First-principles data

Task: estimate the PBEsol result for polar orthorhombic Hf<sub>0.5</sub>Zr<sub>0.5</sub>O<sub>2</sub> whose cation sites are 6.25% Gd and 6.25% Sc, with 3.12% of the O sites vacant to compensate (cell and ions relaxed to zero stress, single Hf<sub>14</sub>Zr<sub>14</sub>Gd<sub>2</sub>Sc<sub>2</sub>O<sub>62</sub> SQS cell) (remark: not checked against measurements; the polar phase is strongly distorted).
Answer: average ion-clamped dielectric constant ε<sub>∞</sub> 5.21

Q: What does HSE06 give for Zr-doped polar orthorhombic HfO<sub>2</sub> (Pca2₁) with Zr on 25% of cation sites (cell and ions relaxed to zero stress, single Hf<sub>24</sub>Zr<sub>8</sub>O<sub>64</sub> SQS cell) (remark: not checked against measurements)?
A: The average ion-clamped dielectric constant ε<sub>∞</sub> is 4.49.

Task: estimate the r²SCAN+rVV10 result for polar orthorhombic (Pca21) ZrO<sub>2</sub> with 12.5% Ce on the cation sites, the dopants filling adjacent cation planes in turn, normal to the b axis (fully relaxed Zr<sub>28</sub>Ce<sub>4</sub>O<sub>64</sub> supercell) (remark: not checked against measurements).
Answer: average ion-clamped dielectric constant ε<sub>∞</sub> 5.30

Task: estimate the r2SCAN result for tetragonal (P42/nmc) Hf0.5Zr0.5O2 with Y on 6.25% of the cation sites and compensating vacancies on 1.56% of the O sites (clamped to the polar phase's (111) plane at -1% biaxial strain, in its own lowest orientation, one quasi-random Hf15Zr15Y2O63 cell) (remark: not checked against measurements; the tetragonal cell is distorted, and is tetragonal only on average).
Answer: average ion-clamped dielectric constant ε<sub>∞</sub> 4.82

Task: estimate the HSE06 result for monoclinic (P21/c) ZrO2 with Al on 9.38% of the cation sites and V on 9.38% of the cation sites (stress-free, one quasi-random Zr26Al3V3O64 cell) (remark: not checked against measurements).
Answer: average ion-clamped dielectric constant ε<sub>∞</sub> 4.56

Q: What does HSE06 give for polar orthorhombic (Pca21) HfO2 with Gd on 3.12% of the cation sites, Sc on 3.12% of the cation sites and compensating vacancies on 1.56% of the O sites (stress-free, one quasi-random Hf30GdScO63 cell) (remark: not checked against measurements)?
A: The average ion-clamped dielectric constant ε<sub>∞</sub> is 4.37.

Task: estimate the LDA result for monoclinic (P21/c) ZrO<sub>2</sub> with Al on 3.12% of cation sites and F on 1.56% of anion sites (cell and ions relaxed to zero stress, single Zr<sub>31</sub>AlO<sub>63</sub>F SQS cell) (remark: not checked against measurements).
Answer: average ion-clamped dielectric constant ε<sub>∞</sub> 5.21

Q: What does PBEsol give for tetragonal (P42/nmc) ZrO2 with La on 6.25% of the cation sites and compensating vacancies on 1.56% of the O sites (clamped to the polar phase's (001) plane at -2% biaxial strain, in its own lowest orientation, one quasi-random Zr30La2O63 cell) (remark: not checked against measurements; the tetragonal cell is distorted, and is tetragonal only on average)?
A: The average ion-clamped dielectric constant ε<sub>∞</sub> is 5.50.

Task: estimate the r2SCAN result for (Lu, Ta)-codoped t-Hf<sub>0.5</sub>Zr<sub>0.5</sub>O<sub>2</sub> (P42/nmc) with dopants on 6.25% and 6.25% of cation sites, respectively (cell and ions relaxed to zero stress, single Hf<sub>14</sub>Zr<sub>14</sub>Lu<sub>2</sub>Ta<sub>2</sub>O<sub>64</sub> SQS cell) (remark: not checked against measurements).
Answer: average ion-clamped dielectric constant ε<sub>∞</sub> 4.89

Task: estimate the LDA result for P42/nmc tetragonal HfO<sub>2</sub>, Sc on 6.25% of cation sites, compensating O vacancies on 1.56% of O sites (ε<sub>xx</sub> = ε<sub>yy</sub> = -1% referred to the polar phase's (111) plane, this phase's own lowest-energy orientation, one SQS realization, Hf<sub>30</sub>Sc<sub>2</sub>O<sub>63</sub>) (remark: not checked against measurements; the tetragonal cell is distorted, and is tetragonal only on average).
Answer: average ion-clamped dielectric constant ε<sub>∞</sub> 5.15

Q: What does HSE06 give for (Ga, Ta)-codoped t-Hf<sub>0.5</sub>Zr<sub>0.5</sub>O<sub>2</sub> (P42/nmc) with dopants on 6.25% and 6.25% of cation sites, respectively (cell and ions relaxed to zero stress, single Hf<sub>14</sub>Zr<sub>14</sub>Ga<sub>2</sub>Ta<sub>2</sub>O<sub>64</sub> SQS cell) (remark: not checked against measurements; the tetragonal cell is distorted, and is tetragonal only on average; the cell is held, and may deform if free)?
A: The average ion-clamped dielectric constant ε<sub>∞</sub> is 4.48.

Q: What does HSE06 give for Ti-doped t-Hf<sub>0.5</sub>Zr<sub>0.5</sub>O<sub>2</sub> (P42/nmc, 12.5% Ti on cation sites) (cell and ions relaxed to zero stress, single Hf<sub>14</sub>Zr<sub>14</sub>Ti<sub>4</sub>O<sub>64</sub> SQS cell) (remark: not checked against measurements; the tetragonal cell is distorted, and is tetragonal only on average)?
A: The average ion-clamped dielectric constant ε<sub>∞</sub> is 4.66.

Task: estimate the LDA result for monoclinic (P21/c) Hf0.5Zr0.5O2 with Lu on 18.8% of the cation sites and compensating vacancies on 4.69% of the O sites (stress-free, one quasi-random Hf13Zr13Lu6O61 cell) (remark: not checked against measurements).
Answer: average ion-clamped dielectric constant ε<sub>∞</sub> 4.91

Task: estimate the HSE06 result for manganese-doped HfO<sub>2</sub> in the polar Pca2_1 phase, Mn on 6.25% of cation sites with compensating V_O on 3.12% of O sites (cell and ions relaxed to zero stress, single Hf<sub>30</sub>Mn<sub>2</sub>O<sub>62</sub> SQS cell) (remark: not checked against measurements).
Answer: average ion-clamped dielectric constant ε<sub>∞</sub> 4.35

Q: What does r2SCAN give for P42/nmc tetragonal Hf<sub>0.5</sub>Zr<sub>0.5</sub>O<sub>2</sub>, Gd on 12.5% of cation sites, compensating O vacancies on 3.12% of O sites (ε<sub>xx</sub> = ε<sub>yy</sub> = -2% referred to the polar phase's (111) plane, this phase's own lowest-energy orientation, one SQS realization, Hf<sub>14</sub>Zr<sub>14</sub>Gd<sub>4</sub>O<sub>62</sub>) (remark: not checked against measurements; the tetragonal cell is distorted, and is tetragonal only on average; nearer to cubic than to tetragonal)?
A: The average ion-clamped dielectric constant ε<sub>∞</sub> is 4.81.

Task: estimate the PBEsol result for monoclinic Hf<sub>0.5</sub>Zr<sub>0.5</sub>O<sub>2</sub> (P21/c) alloyed with Al and P at 9.38% and 9.38% of the metal sites, respectively (cell and ions relaxed to zero stress, single Hf<sub>13</sub>Zr<sub>13</sub>Al<sub>3</sub>P<sub>3</sub>O<sub>64</sub> SQS cell) (remark: not checked against measurements).
Answer: average ion-clamped dielectric constant ε<sub>∞</sub> 4.77

Task: estimate the LDA result for Ce-doped t-Hf<sub>0.5</sub>Zr<sub>0.5</sub>O<sub>2</sub> (P42/nmc, 37.5% Ce on cation sites) (cell and ions relaxed to zero stress, single Ce<sub>12</sub>Hf<sub>10</sub>Zr<sub>10</sub>O<sub>64</sub> SQS cell) (remark: not checked against measurements; the tetragonal cell is distorted, and is tetragonal only on average).
Answer: average ion-clamped dielectric constant ε<sub>∞</sub> 6.39

Task: estimate the r²SCAN+rVV10 result for tetragonal (P42/nmc) ZrO2 (clamped to the polar phase's (111) plane at -1% biaxial strain, in its own lowest orientation) (remark: not checked against measurements).
Answer: average ion-clamped dielectric constant ε<sub>∞</sub> 5.11

Task: estimate the PBEsol result for P21/c Hf<sub>0.5</sub>Zr<sub>0.5</sub>O<sub>2</sub> co-doped with 3.12% Gd and 3.12% Sc on the cation sublattice, charge-compensated by vacancies on 1.56% of O sites (cell and ions relaxed to zero stress, single Hf<sub>15</sub>Zr<sub>15</sub>GdScO<sub>63</sub> SQS cell) (remark: not checked against measurements).
Answer: average ion-clamped dielectric constant ε<sub>∞</sub> 5.07

Task: estimate the LDA result for lead-doped ZrO<sub>2</sub> in the polar Pca2_1 phase, Pb on 9.38% of cation sites with compensating V_O on 4.69% of O sites (cell and ions relaxed to zero stress, single Zr<sub>29</sub>Pb<sub>3</sub>O<sub>61</sub> SQS cell) (remark: not checked against measurements).
Answer: average ion-clamped dielectric constant ε<sub>∞</sub> 5.69

Task: estimate the PBEsol result for tetragonal (P42/nmc) HfO2 with Ba on 3.12% of the cation sites and compensating vacancies on 1.56% of the O sites (clamped to the polar phase's (001) plane at -2% biaxial strain, in its own lowest orientation, one quasi-random Hf31BaO63 cell) (remark: not checked against measurements; the tetragonal cell is distorted, and is tetragonal only on average).
Answer: average ion-clamped dielectric constant ε<sub>∞</sub> 5.16

Task: estimate the PBEsol result for tetragonal (P42/nmc) HfO2 with Ti on 6.25% of the cation sites (clamped to the polar phase's (111) plane at -3% biaxial strain, in its own lowest orientation, one quasi-random Hf30Ti2O64 cell) (remark: not checked against measurements; the tetragonal cell is distorted, and is tetragonal only on average).
Answer: average ion-clamped dielectric constant ε<sub>∞</sub> 5.09

Q: What does LDA give for (Y, Ta)-codoped t-Hf<sub>0.5</sub>Zr<sub>0.5</sub>O<sub>2</sub> (P42/nmc) with dopants on 12.5% and 12.5% of cation sites, respectively (cell and ions relaxed to zero stress, single Hf<sub>12</sub>Zr<sub>12</sub>Y<sub>4</sub>Ta<sub>4</sub>O<sub>64</sub> SQS cell) (remark: not checked against measurements)?
A: The average ion-clamped dielectric constant ε<sub>∞</sub> is 5.35.

Task: estimate the PBEsol result for sub-stoichiometric tetragonal Hf<sub>0.25</sub>Zr<sub>0.75</sub>O<sub>2</sub> (P42/nmc) with 3.12% uncompensated vacancies on O sites (cell and ions relaxed to zero stress, single Zr<sub>24</sub>Hf<sub>8</sub>O<sub>62</sub> SQS cell) (remark: not checked against measurements).
Answer: average ion-clamped dielectric constant ε<sub>∞</sub> 6.03